PdCu3Zn4 (space group I4/mmm) | r2SCAN | unscreened plasma energy of free electrons 7.78 eV | least unscreened plasma energy over polarisations 6.56 eV | lowest plasmon 12.53 eV | plasmonic quality −ε1/ε2 at 633 nm 4.8 | sunlight absorbed by an opaque piece 18 % | daylight through a 10 nm film 56 %
Zr₂TiNi₄Sb₄ (space group Pm, no. 6) | r2SCAN | formation energy -0.6 eV per atom
NaAg₃TiS₄ (space group P-43m, no. 215) | r2SCAN | energy above hull 0.0 meV/atom | cohesive energy 3.74 eV/atom | density 3.97 g/cm³
LiBSe₃ (space group P-1, no. 2) | r2SCAN shifted to the HSE06 gap | calculated onset above band gap 0.67 eV | onset of direct absorption at 10 per μm 3.12 eV | direct absorption at 589 nm 0.00 per μm | efficiency of an ideal solar cell 0.5 μm thick by direct absorption 4.2 %
Mg3Cu2Al7 (space group R-3m) | r2SCAN | interband ε2 (3 eV) 10 | interband ε2 (5 eV) 3.1
BiIn₂RuO₈ (space group Cmmm, no. 65) | r2SCAN | field gradient Vzz (Bi) 39.5 ×10²¹ V/m² | field gradient's asymmetry (Bi) 0.46 | quadrupole coupling size (Bi) 403 MHz | highest NQR line (Bi) 65.9 MHz | field gradient Vzz (In) -3.75 ×10²¹ V/m² | field gradient's asymmetry (In) 0.01
Sr₂Pt₄GeSi₃ (space group P-4m2, no. 115) | r2SCAN | states at the Fermi level 0.41 per eV per atom
Ta₄Nb₅V (space group P4/mmm, no. 123) | r2SCAN | resistivity times mean free path along worst axis 12.3 ×10⁻¹⁶ Ω m²
CsCr₅Se₈ (space group C2/m, no. 12) | r2SCAN | electron density of states mass 1.8 m_e | effective density of conduction states at 300 K 5.8e+19 per cm³ | distance to the next conduction band of its spin 0.18 eV | distance to the conduction bottom of the other spin 0.79 eV | hole mass 1.6 m_e | hole density of states mass 2.3 m_e
SrIr₂O₆ (space group P-31m, no. 162) | r2SCAN | electrons per atom (filled shells, Ir 5d) 6.4 | band centre from the valence band top (filled shells, Ir 5d) -4.26 eV | electrons per atom (filled shells, O 2p) 4.9 | band centre from the valence band top (filled shells, O 2p) -4.17 eV
Zr₉Co₂P₄ (space group P4/mbm, no. 127) | r2SCAN | elastic constant (C11) 262 GPa | elastic constant (C12) 62.8 GPa | elastic constant (C13) 103 GPa | elastic constant (C33) 222 GPa | elastic constant (C44) 104 GPa | elastic constant (C66) 75.3 GPa
Ca₂Ag₄Zn₃Al (space group P-4m2, no. 115) | r2SCAN | elastic constant (C11) 64.6 GPa | elastic constant (C12) 62.3 GPa | elastic constant (C13) 64.9 GPa | elastic constant (C33) 95.4 GPa | elastic constant (C44) 24.6 GPa | elastic constant (C66) 22.9 GPa
Rb₂TiCl₅F (space group I4mm, no. 107) | r2SCAN+rVV10 | field gradient Vzz (Rb) 1.85 ×10²¹ V/m² | field gradient's asymmetry (Rb) 0.14 | quadrupole coupling size (Rb) 5.99 MHz | highest NQR line (Rb) 3.00 MHz | field gradient Vzz (Ti) -4.67 ×10²¹ V/m² | field gradient's asymmetry (Ti) 0.00
KTl(SeH)₂ (space group I4/m, no. 87) | r2SCAN | field gradient Vzz (K) -0.37 ×10²¹ V/m² | field gradient's asymmetry (K) 0.00 | quadrupole coupling size (K) 0.533 MHz | highest NQR line (K) 0.267 MHz | field gradient Vzz (Tl) -1.31 ×10²¹ V/m² | field gradient's asymmetry (Tl) 0.00
MnGaBr₂F (space group P4/mmm, no. 123) | HSE06 | calculated least direct gap 2.58 eV
Rb₂GdYSe₄ (space group P-3m1, no. 164) | r2SCAN+rVV10 | nearest neighbours (Y–Se) 2.89 Å | nearest neighbours (Gd–Se) 2.90 Å | nearest neighbours (Rb–Se) 3.41 Å
RhAu₂In₂Bi₂ (space group C2/m, no. 12) | r2SCAN | mean Bader basin volume (Rh) 20.0 Å³ | mean Bader basin volume (Au) 25.3 Å³ | mean Bader basin volume (In) 20.4 Å³ | mean Bader basin volume (Bi) 28.1 Å³
NiRh4Al5 (space group P4/mmm) | r2SCAN | interband ε2 (3 eV) 11 | interband ε2 (5 eV) 5.5
LiTlAgBr₃ (space group P2₁/m, no. 11) | r2SCAN+rVV10 | field gradient Vzz (Ag) -2.64 ×10²¹ V/m² | field gradient's asymmetry (Ag) 0.71
La2Ir3ZnSn4 (space group P-4m2) | r2SCAN | electrons per atom (filled shells, La 5d) 2.1 | band centre from the Fermi level (filled shells, La 5d) -2.34 eV | electrons per atom (filled shells, La 4f) 0.2 | band centre from the Fermi level (filled shells, La 4f) -1.60 eV | electrons per atom (filled shells, Ir 5d) 8.2 | band centre from the Fermi level (filled shells, Ir 5d) -2.39 eV
CaZnBi (space group C2/m, no. 12) | r2SCAN+rVV10 | reflectance (450 nm) 53 % | reflectance (550 nm) 49 % | reflectance (633 nm) 47 % | reflectance (650 nm) 47 %
C11H15BO3 (space group P-1) | r2SCAN+rVV10 | electron mass (at 14° from the normal to the ab plane) 2.2 m_e | electron mass (at 23° from a) 4.2 m_e | electron mass (at 18° from b) 17 m_e
Cu₄I₂BrCl (space group I-42m, no. 121) | r2SCAN | energy above hull 53 meV/atom | cohesive energy 2.89 eV/atom | density 5.38 g/cm³ | formation energy with spin-orbit coupling -0.291 eV/atom
KPdPS₄ (space group I4/mcm, no. 140) | r2SCAN+rVV10 | band centre from the valence band top (filled shells, S 3p) -2.91 eV
CaPbBr₄ (space group P2/m, no. 10) | r2SCAN shifted to the HSE06 gap with spin–orbit coupling | refractive index at 589 nm (nearly perpendicular to the bc plane) 2.05 | refractive index at 589 nm (along b) 2.14 | refractive index at 589 nm (at 5° from c) 2.17
RbNaTa₂O₆ (space group P4/mmm, no. 123) | r2SCAN | quadrupole coupling size (Na) 0.159 MHz | highest NQR line (Na) 0.079 MHz | field gradient Vzz (Ta) -1.01 ×10²¹ V/m² | field gradient's asymmetry (Ta) 0.00 | quadrupole coupling size (Ta) 77.6 MHz | highest NQR line (Ta) 16.6 MHz
YAc₃O₆ (space group R-3, no. 148) | r2SCAN | field gradient Vzz (Ac) -26.9 ×10²¹ V/m² | field gradient's asymmetry (Ac) 0.31
Ti4Ni3Ru (space group P4/mmm) | r2SCAN | nearest neighbours (Ti–Ni) 2.60 Å | nearest neighbours (Ti–Ru) 2.62 Å
Ba₂Pd₂Ge (space group Fdd2, no. 43) | r2SCAN | absorption of a small sphere in water (400 to 700 nm) 21 μm²/μm³ | absorption of a small sphere in water (700 to 1350 nm) 4.1 μm²/μm³
ScMg₃Pd₂ (space group Pmc2₁, no. 26) | r2SCAN | field gradient Vzz (Sc) 1.36 ×10²¹ V/m² | field gradient's asymmetry (Sc) 0.94 | quadrupole coupling size (Sc) 7.26 MHz | highest NQR line (Sc) 1.41 MHz
Ti₅RhPt₄ (space group P4/mmm, no. 123) | r2SCAN | resistivity times mean free path along worst axis 13.7 ×10⁻¹⁶ Ω m²
Cd₃(TeO₃)₂Br₂ (space group C2/m, no. 12) | r2SCAN+rVV10 | mean Bader charge (Cd) 1.33 e | mean Bader charge (Te) 2.27 e | mean Bader charge (Br) -0.65 e | mean Bader charge (O) -1.21 e